compound  symmetry  case  method  remark  result
baddeleyite-type HfO2  -  defect pair of hydrogen in an interstitial position and sulfur at the oxygen position, on the O site with 3 Hf neighbours at a mean 2.08 Å, net spin 0 μB at charge +3 and 1 μB at charge +2  DD-r2SCAN  it has rearranged away from the named sites; a lower electronic state was found; one charge is never the lowest (negative U); such values missed their lab check  emission width at 0 K (electron capture at charge +3) 0.62 eV
rutile TiO2  P42/mnm  platinum at the titanium position, net spin 1 μB at charge -1 and 0 μB at charge -2  DFT-HSE06  the spin is unsure; depends on the cell's size; the host also self-traps holes; such values missed their lab check  emission width at 0 K (hole capture at charge -2) 0.42 eV
HfZrO4  Pc  defect pair of a missing oxygen atom and yttrium at the zirconium position, on the O site with 1 Hf + 2 Zr neighbours at a mean 2.11 Å, net spin 1 μB at charge -2 and 0 μB at charge -3  DFT-HSE06  one charge is never the lowest (negative U); the pair isn't bound at some charges; the host also self-traps holes; such values missed their lab check  emission width at 0 K (hole capture at charge -3) 0.44 eV
theta-Al2O3  -  nitrogen at the oxygen position, on the O site with 4 Al neighbours at a mean 1.93 Å, net spin 1 μB at charge 0 and 0 μB at charge -1, in a metastable form at charge 0  DFT-HSE06  such values missed their lab check  emission width at 0 K (electron capture at charge 0) 0.79 eV
α-GaN  -  defect pair of a missing gallium atom and oxygen at the nitrogen position, net spin 2 μB at charge 0 and 1 μB at charge -1  DD-r2SCAN  the spin is unsure; such values missed their lab check  emission width at 0 K (electron capture at charge 0) 0.40 eV
cubic Y2O3  -  aluminum at the yttrium position, on the Y site with 6 O neighbours at a mean 2.28 Å, net spin 0 μB at charge 0 and 1 μB at charge -1  DFT-r2SCAN  the host also self-traps holes; such values missed their lab check  emission width at 0 K (hole capture at charge -1) 0.54 eV
InGaZnO4  P2/m  Hf on In's site next to interstitial O, with its cations ordered, on the In site with 6 O neighbours at a mean 2.19 Å, net spin 1 μB at charge 0 and 0 μB at charge -1  HISS  one charge is never the lowest (negative U); such values missed their lab check  emission width at 0 K (hole capture at charge -1) 0.50 eV
β-Si3N4  -  defect pair of a missing nitrogen atom and carbon at the silicon position, on the N site with 3 Si neighbours at a mean 1.74 Å, net spin 1 μB at charge 0 and 0 μB at charge -1, in a metastable form at charge 0  DFT-r2SCAN  such values missed their lab check  emission width at 0 K (electron capture at charge 0) 0.61 eV; emission width at 0 K (hole capture at charge -1) 0.72 eV